Computed values

1. Mo3Si in Pm-3n, Au_{Mo}: RPBE on r2SCAN geometries (remark: not checked against measurements) solution energy (against bulk Au and bulk Mo) 2.74 eV
2. β-Ga2O3 (C2/m) with I on 5.56% of the O sites (3.2×10²¹ cm⁻³), periodic array of neutral dopants, site beside 3 Ga (1 of them tetrahedral), at the undoped r2SCAN lattice, no spin-orbit coupling: r2SCAN meta-GGA (remark: not checked against measurements) spectral weight kept by the unfolded band (at the Fermi surface) 64 %, share of the band on I (at the Fermi surface) 2.3 %, share of the band on the replaced atom before doping (at the Fermi surface) 3.3 %